Calculated properties

Calculations on InAlPAs (space group P3m1) (-2.4% biaxial strain parallel to (0001), zero out-of-plane strain) with PET-OMAD-S (machine-learned potential) yield a lowest optical phonon at the zone centre (negative if imaginary) of 56.26 cm⁻¹.